Simulation summary

Crystal & Case & Theory & Remark & Result \\
\hline
(Mg, Ti)-codoped w-AlN with Mg on 8.33% and Ti on 8.33% of cation sites & (0001) film at -1% biaxial strain, one quasi-random Al40Mg4Ti4N48 cell, uniform polarization reversal through the layered hexagonal structure & r2SCAN+rVV10 & not checked against measurements & switching barrier 395.1 meV per formula unit; energy of the reversed state relative to the start, with the dopants left in place 5.8 meV per formula unit; spontaneous polarization (half the charge switched along c) 134.2 μC/cm² \\
polar orthorhombic Hf0.5Zr0.5O2 (space group 29) with cation-site Y at 12.5% and compensating O vacancies on 3.12% of the O sublattice & (001) film at 0% biaxial strain, one quasi-random Hf14Zr14Y4O62 cell, lowest unconstrained path found for polarization reversal in 32 formula units & DFT (PBEsol) & not checked against measurements & switching barrier 56.3 meV per formula unit \\
polar orthorhombic (Pca21) Hf0.5Zr0.5O2 with N on 3.12% of the anion sites and F on 3.12% of the anion sites & stress-free, one quasi-random Hf16Zr16O60N2F2 cell, lowest unconstrained path found for polarization reversal in 32 formula units & r2SCAN meta-GGA & not checked against measurements & switching barrier 62.2 meV per formula unit \\
Al0.67Sc0.33N:As (wurtzite, 2.08% of anion sites substituted) & stress-free, one quasi-random Al32Sc16N47As cell, lowest unconstrained path found for polarization reversal in 48 formula units & r2SCAN meta-GGA & not checked against measurements & switching barrier 57.0 meV per formula unit \\
polar orthorhombic ZrO2 (space group 29) with cation-site Er at 6.25% and compensating O vacancies on 1.56% of the O sublattice & (001) film at +2% biaxial strain, one quasi-random Zr30Er2O63 cell, uniform polarization reversal with the polar and spacer layers swapping roles & r2SCAN+rVV10 & not checked against measurements; the path passes a structure below both polar states; probably an upper bound & switching barrier 14.3 meV per formula unit \\
(Mg, Si)-codoped w-AlN with Mg on 16.7% and Si on 16.7% of cation sites & (0001) film at -3% biaxial strain, one quasi-random Al32Mg8Si8N48 cell, uniform polarization reversal through the layered hexagonal structure & DFT-LDA & not checked against measurements & switching barrier 633.6 meV per formula unit; energy of the reversed state relative to the start, with the dopants left in place 0.4 meV per formula unit; spontaneous polarization (half the charge switched along c) 151.1 μC/cm² \\
polar orthorhombic (Pca21) HfO2 with Sn on 6.25% of the cation sites & (001) film at 0% biaxial strain, one quasi-random Hf30Sn2O64 cell, uniform polarization reversal with oxygen crossing the cation planes, through Pbcm & HSE06 on r2SCAN+rVV10 geometries & not checked against measurements & switching barrier 199.2 meV per formula unit \\
polar orthorhombic Hf0.5Zr0.5O2 (space group 29) with cation-site Ca at 6.25% and compensating O vacancies on 3.12% of the O sublattice & (001) film at -2% biaxial strain, one quasi-random Hf15Zr15Ca2O62 cell, uniform polarization reversal with the polar and spacer layers swapping roles & DFT-LDA & not checked against measurements & switching barrier 58.8 meV per formula unit; energy of the reversed state relative to the start, with the dopants left in place 57.5 meV per formula unit; spontaneous polarization (half the charge switched along c) 50.1 μC/cm² \\